Formula & Case & Functional & Binding energy of the Ru 3d5/2 photoemission line (zero at the Fermi level, calibrated using one measured line) [eV] & ΔEB(Ru 3d5/2) relative to the substrate line [eV] \\
\hline
Ru(0001) with one hcp-bound O atom per four top-layer Ru atoms (2×2 periodicity) & surface Ru atom (bonded to 9 Ru, and to N of the adsorbate; 1.2 Å below the adsorbate-free surface's top heavy atom) beside intact adsorbed NH3, θ = 0.99 nm⁻² & PBEsol ΔSCF on r2SCAN+rVV10 geometries & 279.77 & -0.22 \\